First-principles data

According to r²SCAN+rVV10, an inhibitor layer of 1-octanethiol (bound by OctSH → C8H17S* + ½ H2) on clean Mo(110) surface (1.54 nm² supercell, coverage of 0.7 molecules/nm²) has a work function of 3.80 eV. According to r²SCAN+rVV10, Bi2/H-Si(111), with one H on every top Si atom (lowest-energy isomer identified, without surface reaction) (remark: this method missed its lab check) has a binding energy per atom against free atoms (positive if bound) of 1.24 eV. At the r²SCAN+rVV10 level, the reaction O-H* + Ru(EtCp)2 → O-Ru(EtCp)* + EtCpH (Ru(EtCp)2 = bis(ethylcyclopentadienyl)ruthenium) at a full inhibitor layer of aniline (bound by aniline + OH* → C6H6N* + H2O; 2.7 per nm²), less one molecule per cell, on amorphous TiO2 with 4.1 OH/nm² (in-plane cell area 1.46 nm²) (remark: an unconfirmed saddle; one patch of a glass that a learned potential made) shows a reacting H-C distance at the transition state of 1.50 Å, a reacting Ru-O distance at the transition state of 2.16 Å, a reacting O-H distance at the transition state of 1.15 Å, a reacting Ru-C distance at the transition state (shortest of 5) of 2.32 Å and a reacting Ru-C distance at the transition state (longest of 5) of 3.91 Å. According to ωB97X-D3(BJ), gaseous MoMeCl4⁺ (triplet, rearranged, cation of: tetrachloro(methyl)molybdenum) has a zero-point energy of 1.192 eV. According to r²SCAN+rVV10//rev-vdW-DF2, the step NH3* + Cl* → NH2* + HCl* on Rh(111) with a preadsorbed Cl coverage of 6.0 nm⁻² (slab cell with a surface area of 1.01 nm²) (remark: the same calculation in rev-vdW-DF2 missed its lab check on clean surfaces' barriers; the slab's lower magnetic state isn't used) has an activation barrier from the separately adsorbed reactants of 2.13 eV and a reverse activation barrier from the separately adsorbed products of 0.65 eV. According to r²SCAN+rVV10, P42/nmc-phase HfO2 whose cation sites are 6.25% Gd and whose O sites are 1.56% vacant, the vacancies compensating the dopant (epitaxially strained to the (111) plane of the polar phase at +2% biaxial strain, in its own lowest-energy orientation, single Hf30Gd2O63 SQS) (remark: the tetragonal cell is distorted, and is tetragonal only on average) has a density of 10.240 g/cm³ and an effective polar phonon frequency of 257 cm-1. At the rev-vdW-DF2 level, dissociation of adsorbed SiHBr into SiH* and Br* on Si-terminated TaSi2(10-12) shows a Si-Br distance in the transition state (breaking bond) of 2.81 Å, a magnitude of the transition state's imaginary frequency (rigid slab) of 100 cm-1, a net Bader charge on the adsorbate in the transition state of -0.45 e and a zero-point correction to the forward barrier of -0.03 eV. According to rev-vdW-DF2, Si2Cl6 adsorbed on Si-terminated CoSi2(111) precovered with 2.0 Co(Cp) per nm² (slab cell with a surface area of 1.49 nm²) has a longest Cl-Si bond length within the adsorbate of 2.06 Å and a Si-Si bond length within the adsorbate of 2.34 Å.